Q: What does r2SCAN+rVV10 give for Rb₄HfSe₄ [#137]?
A: The density is 4.10 g/cm³, the energy above competing phases is -35 meV/atom and the cohesive energy is 3.81 eV/atom.